Relaxed structures from a DFT study of interstitial O near the interface of amorphous HfO2 on amorphous InGa3Zn2O8

They can include metastable forms and reference structures, such as a clean host or a free molecule. Learned potentials proposed many of the starting structures, and made any amorphous part.

A periodic cell (Ga30Hf40In10O161Zn20, charge -1, net moment 1 μB), relaxed in r2SCAN:
261
Lattice="11 0 0 0 11 0 0 0 25.96" pbc="T T T"
O 6.344 8.342 0.014
Ga 0.882 4.836 0.201
O 0.638 1.307 0.335
Ga 1.829 9.309 0.561
O 4.443 5.818 0.67
O 4.393 10.985 0.662
O 0.625 7.935 0.775
O 3.494 8.477 0.908
Zn 4.816 1.903 1.012
O 10.274 5.8 0.97
In 9.726 2.414 1.082
O 7.659 9.957 1.343
O 1.84 5.434 1.714
Zn 7.259 0.796 1.782
O 7.132 5.742 1.787
Zn 7.048 7.91 1.825
In 9.739 9.813 1.834
O 0.953 10.315 1.897
Ga 1.402 1.234 2.103
O 3.153 1.992 2.138
Ga 4.521 9.742 2.104
O 6.321 2.48 2.2
Ga 0.551 6.721 2.286
O 9.011 7.756 2.285
O 0.578 2.96 2.372
O 9.314 0.867 2.516
Ga 8.911 5.606 2.52
In 3.528 6.692 2.482
O 8.976 3.707 2.618
Zn 5.939 4.379 2.643
Zn 2.604 3.777 2.716
O 5.242 8.04 2.906
O 1.754 7.826 3.124
O 5.736 10.989 3.121
O 3.245 10.198 3.335
O 4.204 4.803 3.405
O 10.601 5.774 3.581
Zn 4.023 0.972 3.677
Zn 7.792 2.665 3.74
Ga 1.477 9.615 3.704
Ga 0.107 4.001 3.865
O 10.294 9.597 3.948
O 1.177 0.701 4.06
O 8.155 6.097 4.246
In 10.107 0.719 4.535
In 9.069 7.949 4.498
O 1.841 4.136 4.591
O 7.16 8.924 4.694
Ga 6.674 10.672 4.652
O 6.488 3.687 4.762
Ga 5.504 7.95 4.787
O 3.384 6.742 4.91
O 8.026 0.995 5.001
O 10.233 2.889 5.057
O 3.699 1.941 5.242
Ga 3.38 4.939 5.222
Ga 7.201 5.199 5.484
O 1.557 9.249 5.555
O 5.912 6.467 5.787
O 4.402 8.95 5.917
In 1.983 1.055 6.026
Zn 5.149 2.842 6.048
Ga 2.796 8.023 6.064
O 5.928 0.315 6.214
O 10.802 0.201 6.531
O 9.72 7.854 6.492
Ga 10.568 3.275 6.826
Zn 0.064 9.212 6.754
Ga 7.561 1.109 6.897
O 4.082 4.39 6.885
O 8.14 4.973 7.041
O 10.708 5.041 7.247
Ga 4.902 10.217 7.324
O 1.121 2.421 7.405
O 3.102 10.894 7.394
O 6.449 2.512 7.477
O 9.178 2.231 7.592
Ga 9.296 6.409 7.583
Zn 5.902 7.131 7.55
O 2.183 7.386 7.706
O 6.215 8.991 7.707
O 8.338 10.743 7.956
Ga 10.04 0.551 8.213
Zn 1.06 5.856 8.231
O 7.735 7.085 8.523
In 7.849 3.661 8.665
Ga 7.713 9.044 8.742
O 0.569 9.847 8.677
Ga 4.225 4.633 8.805
Zn 5.443 1.822 9.044
O 4.688 6.492 8.957
Ga 2.382 10.315 8.967
Zn 1.882 2.458 9.129
O 10.47 6.874 9.134
O 5.187 10.988 9.162
O 3.849 2.868 9.373
Ga 2.949 7.298 9.473
O 3.594 9.028 9.542
O 2.445 5.401 9.602
O 6.105 4.434 9.801
O 7.228 1.983 9.94
O 10.095 0.952 10.007
Ga 10.912 8.704 10.019
O 9.112 9.13 10.03
O 2.312 0.697 10.176
O 9.139 4.227 10.196
In 6.464 6.474 10.345
O 6.558 8.731 10.409
Ga 5.02 9.776 10.536
Ga 9.703 5.937 10.569
O 1.034 3.089 10.714
O 1.482 7.89 10.677
Ga 8.448 0.923 10.847
Zn 0.726 0.538 11.273
Ga 1.8 4.68 11.339
O 8.302 6.787 11.321
Zn 6.665 3.142 11.467
In 3.62 1.96 11.564
O 0.106 5.447 11.65
Ga 8.079 8.711 11.618
In 10.147 3.286 11.94
O 3.47 4.048 11.851
O 5.062 6.767 11.894
O 0.088 9.677 11.871
O 8.009 10.605 12.016
O 5.567 1.522 12.171
O 8.252 2.212 12.261
O 4.635 9.738 12.312
Ga 1.102 8.143 12.56
O 10.686 1.328 12.701
Ga 4.637 5.18 12.652
O 2.421 0.966 12.947
O 2.145 6.442 12.942
O 6.168 4.193 12.958
Zn 5.66 8.234 13.138
Zn 9.747 10.618 13.109
O 1.055 3.704 13.322
O 7.571 8.323 13.342
O 10.556 7.468 13.43
O 9.501 4.515 13.614
Zn 3.324 10.303 13.588
Hf 0.252 5.583 13.837
Hf 6.781 1.109 13.892
O 2.054 8.758 14.096
Hf 1.114 1.929 14.224
O 4.344 5.329 14.494
Zn 8.845 7.395 14.479
O 8.517 0.116 14.581
Hf 3.144 6.98 14.74
O 5.101 2.052 14.861
O 4.875 8.089 14.901
O 7.555 2.68 15.002
Hf 5.839 3.99 15.089
O 0.347 0.066 15.217
O 10.317 2.45 15.226
O 5.969 10.697 15.22
O 1.643 5.72 15.368
O 3.098 10.669 15.491
Hf 9.05 4.106 15.606
O 7.255 5.315 15.616
O 10.086 5.914 15.629
O 2.312 2.494 15.695
Hf 9.622 0.8 16.055
O 7.987 8.045 16.1
Hf 1.438 9.584 16.174
Hf 4.53 0.785 16.328
Hf 6.145 8.91 16.357
O 2.615 7.776 16.606
O 10.935 8.139 16.711
O 0.067 4.021 17.075
O 5.423 4.027 17.07
Hf 0.664 6.253 17.051
Hf 1.879 3.139 17.466
O 5.46 7.312 17.529
O 10.088 10.395 17.498
O 8.441 4.319 17.594
O 6.03 1.26 17.672
Hf 6.822 5.686 17.739
O 4.802 9.885 17.659
O 9.381 1.833 17.844
Hf 9.093 8.532 17.765
O 7.421 9.741 17.933
O 2.129 10.134 17.915
O 3.534 1.908 17.974
O 2.267 5.052 18.025
Hf 3.631 8.193 18.401
O 0.97 1.699 18.572
O 8.211 6.884 18.656
Hf 5.343 2.905 18.823
Hf 9.966 3.667 18.802
O 10.727 5.8 18.86
O 1.637 7.624 19.033
Hf 10.153 0.486 19.211
Hf 6.519 0.062 19.303
Hf 2.716 0.484 19.393
O 6.064 4.849 19.408
O 10.099 8.463 19.575
O 3.843 6.588 19.705
O 6.982 2.16 19.842
Hf 1.774 5.727 19.927
O 4.695 0.966 20.031
O 3.359 9.509 20.073
O 0.805 3.906 20.166
O 8.816 4.559 20.195
O 0.801 10.802 20.227
O 8.445 10.857 20.154
O 9.866 2.152 20.441
O 4.218 3.477 20.438
Hf 9.442 6.506 20.419
Hf 0.898 8.803 20.57
O 6.201 9.792 20.969
O 2.385 1.659 21.122
Hf 4.748 5.376 21.156
Hf 7.67 3.303 21.347
O 0.378 6.79 21.278
O 8.072 7.692 21.332
Hf 0.575 2.383 21.493
O 2.655 5.601 21.733
Hf 8.156 9.634 21.831
Hf 4.404 9.068 21.872
Hf 4.239 2.051 22.024
O 6.634 4.919 21.978
O 5.332 7.207 22.044
O 10.304 9.475 21.971
O 2.298 8.443 22.122
O 9.123 5.664 22.435
O 6.251 2.166 22.518
O 4.226 10.987 22.524
O 4.25 4.001 22.918
O 8.709 2.834 23.008
Hf 7.26 6.665 22.968
O 0.465 3.525 23.099
Hf 1.637 6.768 23.085
O 0.453 0.952 23.198
O 7.294 8.685 23.53
O 8.717 10.761 23.52
Hf 10.702 10.174 23.782
O 3.176 1.721 24.029
Hf 9.623 4.434 23.952
O 0.312 8.199 23.974
O 4.314 8.95 24.005
Hf 7.12 2.182 24.435
O 3.131 6.39 24.351
O 0.322 5.793 24.532
O 5.83 5.949 24.474
O 6.097 0.297 24.648
Hf 1.27 2.198 24.639
Hf 3.94 10.868 24.573
O 8.525 6.42 24.742
Hf 4.159 4.501 24.82
O 1.941 10.264 24.962
O 8.049 3.871 25.175
Hf 7.513 9.966 25.178
O 5.434 2.998 25.416
Hf 10.191 7.351 25.426
Hf 4.654 7.46 25.364
O 10.69 3.484 25.529
O 2.334 3.837 25.452
O 9.624 9.401 25.556
O 8.229 1.215 25.887
Zn 7.126 5.404 25.884

A periodic cell (Ga30Hf40In10O161Zn20), relaxed in HSE06:
261
Lattice="11 0 0 0 11 0 0 0 25.96" pbc="T T T"
O 6.31 8.381 0.013
Ga 0.898 4.842 0.171
O 0.668 1.335 0.374
Ga 1.827 9.351 0.558
O 4.532 5.751 0.748
O 4.308 10.981 0.665
O 0.538 8.061 0.839
O 10.3 5.833 0.938
O 3.465 8.457 0.91
Zn 4.779 1.885 0.989
In 9.773 2.433 1.097
O 7.728 9.954 1.312
Zn 7.309 0.838 1.71
O 1.848 5.492 1.668
O 7.202 5.842 1.714
Zn 7.09 7.955 1.789
In 9.8 9.795 1.83
O 1.055 10.36 1.944
Ga 1.419 1.279 2.132
O 6.23 2.613 2.141
Zn 5.71 4.578 2.086
Ga 4.513 9.767 2.097
O 3.168 2.02 2.191
Ga 0.528 6.753 2.264
O 0.609 3.009 2.398
In 3.481 6.76 2.446
O 9.035 7.77 2.351
O 9.369 0.849 2.468
Ga 8.912 5.604 2.538
O 8.928 3.715 2.557
Zn 2.637 3.835 2.716
O 5.225 8.07 2.877
O 5.782 0.041 2.997
O 1.734 7.834 3.149
O 4.233 4.916 3.392
O 10.608 5.773 3.545
O 3.351 10.153 3.476
Zn 7.561 2.865 3.611
Zn 4.05 0.995 3.706
Ga 1.521 9.642 3.73
Ga 0.172 4.05 3.89
O 10.302 9.627 3.972
O 1.178 0.732 4.081
O 8.198 6.047 4.303
In 10.084 0.773 4.495
In 9.048 7.955 4.493
Ga 6.735 10.634 4.492
O 1.904 4.267 4.581
Ga 5.434 7.869 4.733
O 7.088 8.869 4.697
O 8.009 0.963 4.927
O 3.474 6.911 4.913
O 10.29 2.926 5.044
O 6.609 3.575 5.077
Ga 3.454 5.069 5.181
O 3.689 1.927 5.29
Ga 7.221 5.197 5.551
O 1.621 9.303 5.591
O 5.872 6.41 5.719
O 5.876 0.2 6.019
In 1.898 1.224 6.017
Zn 5.059 2.921 6.138
Ga 2.766 8.036 6.156
O 9.742 7.885 6.441
O 4.578 8.693 6.392
O 10.767 0.292 6.542
Ga 7.435 1.144 6.747
Zn 0.021 9.3 6.688
Ga 10.475 3.366 6.813
O 4.037 4.505 6.87
Ga 4.726 10.387 7.161
O 10.527 5.11 7.276
O 7.918 5.215 7.284
O 3.007 0.002 7.407
O 1.053 2.566 7.371
Zn 5.637 7.183 7.433
O 9.066 2.317 7.533
O 6.3 2.361 7.539
Ga 9.087 6.645 7.624
O 2.042 7.418 7.723
O 8.235 10.778 7.78
Ga 9.878 0.63 8.162
Zn 0.904 5.884 8.245
O 7.373 7.689 8.16
In 7.689 3.613 8.649
O 0.425 9.784 8.653
O 5.672 10.517 8.741
Ga 4.181 4.627 8.806
Ga 7.418 9.423 8.838
O 4.529 6.622 8.921
Ga 2.192 10.312 8.914
Zn 1.806 2.548 9.078
Zn 5.431 1.597 9.194
O 10.195 6.875 9.189
O 3.81 2.813 9.281
Ga 2.82 7.364 9.47
O 5.993 4.588 9.6
O 2.357 5.433 9.574
O 3.466 9.148 9.571
O 9.938 0.966 9.966
O 7.155 2.035 10.011
Ga 10.716 8.69 10.011
O 8.922 9.242 10.021
O 2.069 0.709 10.06
In 6.251 6.578 10.252
O 8.834 4.14 10.414
O 6.389 8.774 10.45
Ga 9.54 5.838 10.643
O 1.336 7.851 10.629
Ga 4.846 9.788 10.694
O 1.16 3.103 10.789
Ga 8.336 0.98 10.927
O 4.969 0.687 11.016
O 8.114 6.814 11.12
Zn 0.539 0.424 11.171
In 3.229 2.054 11.442
Ga 1.795 4.817 11.363
Zn 7.114 3.476 11.511
O 10.976 5.329 11.629
Ga 7.958 8.724 11.598
O 3.466 4.074 11.777
O 10.942 9.576 11.829
O 5.06 6.64 11.941
In 10.172 3.184 12.087
O 7.876 10.615 12.067
O 5.283 1.231 12.34
O 8.231 2.111 12.43
O 4.42 9.369 12.402
Ga 1.026 8.076 12.537
O 10.729 1.231 12.698
Ga 4.677 5.047 12.679
O 2.051 6.329 12.84
O 2.424 0.931 12.953
O 6.149 4.029 13.015
Zn 9.694 10.593 13.095
Zn 5.652 8.083 13.204
O 7.564 8.243 13.31
O 0.994 3.631 13.366
O 10.497 7.373 13.387
O 9.438 4.474 13.649
Zn 3.307 10.29 13.59
Hf 6.909 1.045 13.912
Hf 0.208 5.511 13.851
O 1.987 8.643 14.086
Hf 1.132 1.83 14.252
O 4.32 5.236 14.5
Zn 8.835 7.351 14.477
O 8.545 0.013 14.628
Hf 3.135 6.919 14.709
O 5.171 1.953 14.856
O 4.885 7.951 14.973
O 7.59 2.59 15.108
Hf 5.836 3.9 15.121
O 10.325 2.389 15.231
O 6.015 10.592 15.235
O 0.368 0.017 15.259
O 1.637 5.688 15.334
O 3.095 10.608 15.489
O 2.325 2.471 15.686
Hf 9.054 4.032 15.659
O 7.254 5.226 15.66
O 10.105 5.836 15.652
Hf 9.644 0.754 16.085
O 8.015 7.976 16.108
Hf 1.457 9.503 16.176
Hf 4.592 0.668 16.311
Hf 6.169 8.825 16.375
O 2.635 7.698 16.59
O 10.953 8.069 16.729
Hf 0.68 6.174 17.048
O 0.093 3.957 17.096
O 5.424 3.975 17.105
Hf 1.916 3.074 17.464
O 10.091 10.333 17.511
O 8.471 4.266 17.638
O 5.498 7.248 17.584
O 4.816 9.817 17.635
O 6.055 1.194 17.675
Hf 6.84 5.609 17.767
Hf 9.113 8.466 17.773
O 9.426 1.783 17.86
O 7.436 9.662 17.946
O 2.157 10.032 17.923
O 3.561 1.827 17.952
O 2.275 4.997 18.015
Hf 3.654 8.124 18.392
O 1.019 1.619 18.564
O 8.241 6.819 18.675
Hf 5.355 2.824 18.823
Hf 10.011 3.616 18.829
O 10.766 5.745 18.886
O 1.673 7.565 19.05
Hf 10.196 0.428 19.213
Hf 6.553 0.005 19.296
Hf 2.743 0.414 19.368
O 6.128 4.743 19.452
O 10.125 8.401 19.583
O 3.86 6.494 19.683
O 6.999 2.095 19.849
Hf 1.803 5.671 19.924
O 4.717 0.923 20.026
O 3.431 9.446 20.058
O 8.475 10.807 20.141
O 0.854 3.841 20.168
O 8.881 4.503 20.242
O 0.84 10.735 20.225
O 9.935 2.083 20.428
O 4.223 3.43 20.426
Hf 9.466 6.469 20.425
Hf 0.916 8.743 20.564
O 6.229 9.764 20.959
O 2.414 1.58 21.115
Hf 4.765 5.329 21.142
Hf 7.636 3.296 21.321
O 0.408 6.747 21.296
O 8.099 7.673 21.339
Hf 0.619 2.319 21.487
O 2.685 5.579 21.743
Hf 8.174 9.617 21.823
Hf 4.441 9.039 21.856
Hf 4.257 1.999 21.995
O 6.639 4.912 22.002
O 5.335 7.177 22.018
O 10.319 9.438 21.976
O 2.335 8.413 22.103
O 6.256 2.149 22.526
O 9.129 5.667 22.46
O 4.27 10.952 22.531
O 8.723 2.803 22.949
O 4.258 3.957 22.892
Hf 7.259 6.674 22.948
O 0.497 3.479 23.093
Hf 1.679 6.759 23.073
O 0.467 0.937 23.215
O 7.229 8.71 23.491
O 8.725 10.742 23.511
Hf 10.723 10.155 23.769
Hf 9.684 4.369 23.867
O 3.193 1.697 24.021
O 0.397 8.204 23.987
O 4.299 8.913 24.017
Hf 7.127 2.206 24.422
O 3.137 6.351 24.409
O 0.341 5.782 24.499
O 5.816 5.959 24.481
Hf 3.955 10.85 24.557
O 6.11 0.304 24.704
Hf 1.296 2.176 24.65
O 8.511 6.596 24.725
Hf 4.171 4.477 24.762
O 8.054 3.94 25.048
O 1.943 10.29 24.961
Hf 7.532 9.942 25.144
O 5.441 3.004 25.408
O 2.355 3.821 25.45
Hf 10.233 7.348 25.39
Hf 4.658 7.451 25.364
O 10.704 3.487 25.523
O 9.644 9.405 25.518
Zn 7.248 5.498 25.808
O 8.24 1.308 25.904

A periodic cell (Ga30Hf40In10O161Zn20), relaxed in HSE06:
261
Lattice="11 0 0 0 11 0 0 0 25.96" pbc="T T T"
O 6.34 8.357 0.004
Ga 0.904 4.837 0.183
O 0.66 1.312 0.364
Ga 1.834 9.33 0.553
O 4.537 5.739 0.733
O 4.3 10.975 0.651
O 0.614 7.98 0.784
O 10.293 5.819 0.941
O 3.482 8.451 0.9
Zn 4.768 1.877 0.994
In 9.755 2.432 1.093
O 7.714 9.948 1.325
Zn 7.295 0.841 1.715
O 1.848 5.474 1.682
O 7.199 5.848 1.717
Zn 7.094 7.951 1.799
In 9.781 9.812 1.847
O 1.022 10.329 1.928
Ga 1.4 1.265 2.127
O 6.228 2.604 2.141
Zn 5.719 4.567 2.097
Ga 4.504 9.763 2.089
O 3.15 2.003 2.177
Ga 0.522 6.742 2.263
O 9.058 7.773 2.34
O 0.587 2.997 2.384
In 3.473 6.752 2.445
O 9.35 0.858 2.472
O 8.903 3.708 2.546
Ga 8.909 5.592 2.538
Zn 2.634 3.816 2.707
O 5.217 8.067 2.864
O 5.764 0.038 2.977
O 1.719 7.837 3.134
O 4.229 4.902 3.373
O 10.601 5.764 3.544
O 3.33 10.155 3.456
Zn 7.564 2.846 3.631
Zn 4.037 0.989 3.708
Ga 1.503 9.641 3.725
Ga 0.161 4.038 3.879
O 10.274 9.638 3.983
O 1.161 0.731 4.063
O 8.188 6.043 4.293
In 10.069 0.78 4.508
In 9.036 7.951 4.49
Ga 6.729 10.639 4.467
O 1.891 4.247 4.559
Ga 5.424 7.879 4.716
O 7.082 8.875 4.669
O 7.992 0.969 4.924
O 3.448 6.89 4.878
O 10.238 2.941 5.024
O 6.592 3.571 5.078
Ga 3.442 5.052 5.157
O 3.667 1.966 5.26
Ga 7.2 5.196 5.542
O 1.585 9.282 5.573
O 5.875 6.432 5.705
O 5.836 0.218 5.963
In 1.881 1.272 6.004
Zn 5.045 2.917 6.147
Ga 2.732 8.011 6.123
O 4.543 8.684 6.333
O 9.696 7.894 6.446
O 10.779 0.321 6.541
Zn 10.989 9.306 6.678
Ga 7.401 1.108 6.755
Ga 10.41 3.389 6.796
O 4.051 4.534 6.834
Ga 4.702 10.373 7.108
O 1.022 2.646 7.306
O 10.479 5.135 7.272
O 7.888 5.195 7.275
O 2.991 0.016 7.361
Zn 5.611 7.2 7.416
O 9.034 2.319 7.54
O 6.259 2.318 7.559
Ga 9.057 6.631 7.623
O 1.999 7.414 7.692
O 8.256 10.751 7.743
Ga 9.868 0.624 8.169
O 7.345 7.649 8.204
Zn 0.859 5.896 8.253
In 7.64 3.602 8.65
O 0.363 9.799 8.636
O 5.729 10.405 8.613
Ga 4.155 4.673 8.771
Ga 7.389 9.413 8.82
O 4.489 6.647 8.897
Ga 2.144 10.359 8.87
Zn 1.719 2.647 9.033
Zn 5.362 1.577 9.193
O 3.715 2.906 9.192
O 10.15 6.896 9.196
Ga 2.772 7.402 9.445
O 3.405 9.178 9.511
O 5.969 4.618 9.591
O 2.308 5.486 9.579
O 1.902 0.791 9.939
O 9.876 0.981 9.978
O 7.106 2.045 10.042
Ga 10.677 8.715 10.015
O 8.878 9.273 10.054
In 6.217 6.625 10.229
O 8.792 4.167 10.431
O 6.335 8.822 10.478
O 1.298 7.887 10.627
Ga 4.774 9.889 10.634
O 1.045 3.173 10.745
Ga 9.492 5.878 10.657
O 4.687 0.708 10.762
Ga 8.293 0.992 10.949
Zn 0.502 0.473 11.176
O 8.065 6.843 11.154
In 3.208 2.03 11.295
Ga 1.756 4.843 11.348
Zn 7.098 3.516 11.493
O 10.936 5.389 11.639
Ga 7.888 8.759 11.614
O 3.404 4.042 11.77
O 10.95 9.612 11.84
O 5.027 6.621 11.928
In 10.157 3.228 12.05
O 7.868 10.654 12.146
O 4.357 9.383 12.348
O 8.173 2.127 12.467
Ga 1.038 8.11 12.538
Ga 4.623 5.024 12.645
O 10.673 1.272 12.708
O 2.042 6.346 12.822
O 2.344 0.989 12.858
O 6.097 3.996 12.996
Zn 9.74 10.564 13.096
Zn 5.578 8.105 13.15
O 0.97 3.68 13.344
O 7.496 8.283 13.333
O 10.477 7.415 13.382
O 5.089 1.262 13.457
Zn 3.557 10.597 13.508
O 9.428 4.491 13.658
Hf 0.2 5.554 13.841
Hf 7.112 1.028 14.002
O 1.947 8.592 14.146
Hf 1.13 1.885 14.205
Zn 8.823 7.401 14.43
O 4.33 5.241 14.483
Hf 3.143 6.933 14.696
O 8.678 10.934 14.707
O 5.108 1.891 14.775
O 4.913 7.948 14.97
Hf 5.885 3.987 15.093
O 10.322 2.395 15.231
O 7.581 2.61 15.162
O 0.46 0.052 15.3
O 1.65 5.695 15.319
O 3.173 10.609 15.397
O 6.119 10.598 15.354
O 7.266 5.268 15.645
O 2.31 2.511 15.654
Hf 9.114 4.041 15.67
O 10.134 5.845 15.665
Hf 9.759 0.738 16.142
O 8.08 7.966 16.11
Hf 1.541 9.492 16.104
Hf 6.236 8.768 16.349
Hf 4.625 0.496 16.445
O 2.679 7.671 16.601
O 0.007 8.097 16.733
Hf 0.717 6.192 17.037
O 0.111 3.948 17.093
O 5.447 3.905 17.056
Hf 1.943 3.071 17.445
O 8.49 4.258 17.623
O 5.532 7.227 17.587
O 4.855 9.778 17.613
O 10.112 10.327 17.578
O 6.108 1.177 17.705
Hf 6.874 5.602 17.783
Hf 9.155 8.461 17.79
O 3.591 1.804 17.931
O 9.465 1.782 17.895
O 2.27 10.071 17.857
O 2.295 4.99 18.011
O 7.458 9.621 17.991
Hf 3.678 8.098 18.398
O 1.046 1.621 18.568
O 8.26 6.806 18.676
Hf 5.38 2.807 18.821
Hf 10.042 3.616 18.832
O 10.786 5.747 18.874
O 1.694 7.574 19.054
Hf 6.607 -0.001 19.336
Hf 10.225 0.435 19.259
Hf 2.756 0.406 19.373
O 6.113 4.739 19.421
O 10.137 8.377 19.606
O 3.872 6.478 19.682
O 7.025 2.094 19.87
Hf 1.817 5.67 19.918
O 4.739 0.911 20.021
O 3.477 9.432 20.048
O 0.86 3.852 20.171
O 8.872 4.492 20.209
O 0.885 10.698 20.197
O 8.508 10.812 20.18
O 4.241 3.413 20.422
Hf 9.482 6.447 20.425
O 9.958 2.093 20.468
Hf 0.922 8.722 20.587
O 6.264 9.763 20.993
O 2.422 1.586 21.122
Hf 4.772 5.308 21.146
Hf 7.681 3.278 21.347
O 0.421 6.727 21.301
O 8.127 7.657 21.346
Hf 0.643 2.354 21.518
O 2.695 5.564 21.739
Hf 4.459 9.027 21.857
Hf 8.209 9.598 21.851
Hf 4.271 1.989 21.998
O 6.65 4.889 21.985
O 5.359 7.164 22.011
O 10.352 9.456 21.98
O 2.354 8.393 22.104
O 9.134 5.615 22.426
O 6.273 2.138 22.53
O 4.267 10.941 22.522
O 4.269 3.947 22.892
Hf 7.277 6.646 22.938
O 8.732 2.801 22.996
O 0.507 3.5 23.118
Hf 1.688 6.738 23.08
O 0.48 0.943 23.217
O 7.293 8.671 23.518
O 8.752 10.727 23.531
Hf 10.753 10.155 23.79
Hf 9.666 4.394 23.919
O 3.197 1.688 24.023
O 0.383 8.185 23.966
O 4.323 8.903 24.012
Hf 7.128 2.185 24.433
O 3.158 6.343 24.399
O 0.357 5.776 24.512
O 5.838 5.943 24.473
Hf 3.954 10.838 24.551
O 6.109 0.281 24.691
Hf 1.3 2.18 24.66
O 8.564 6.472 24.693
Hf 4.18 4.467 24.769
O 1.936 10.262 24.947
O 8.06 3.893 25.115
Hf 7.546 9.944 25.162
O 5.44 2.986 25.407
Hf 10.24 7.343 25.394
Hf 4.679 7.44 25.364
O 10.714 3.479 25.535
O 2.366 3.817 25.459
O 9.662 9.387 25.545
Zn 7.243 5.474 25.818
O 8.238 1.254 25.899
